hybrid DFT (HSE06) gives the Y4AuAl3(110) surface in P4/mmm, #123 (slab thickness = 12.6 Å) a WF of 3.56 eV.
TASK predicts that the Zr3Se2(100) surface in I4/mmm, #139 (slab thickness = 7.3 Å) has a WF of 3.01 eV.
optB88-vdW gives the (11-20) surface of BaGeAs in P-6m2 (18.3 Å film) a WF of 3.34 eV.
DFT-LDA predicts that the Hf2Sn(101) surface in I4/mcm, #140 (slab thickness = 12.9 Å) has a WF of 3.66 eV.
DFT (r2SCAN) predicts that the Co2Pt(100) surface in C2/m, #12 (slab thickness = 11.6 Å) has a WF of 4.72 eV.
DFT (r2SCAN) predicts that a slab cut parallel to the (100) plane of V2WSi2 (~10 Å thick, indexed on the ordered crystal's axes, outermost V replaced by Ta) has a WF of 4.38 eV.
DFT (PBEsol) predicts that a slab cut parallel to the (0001) plane of AuCu2Sn4 (~9 Å thick, indexed on the ordered crystal's axes, outermost Sn replaced by In) (remark: doubtful) has a WF of 3.82 eV.
DFT (r2SCAN) predicts that the Ca2LaN2(11-20) surface in R-3m, #166 (slab thickness = 7.4 Å) (remark: doubtful) has a WF of 2.05 eV.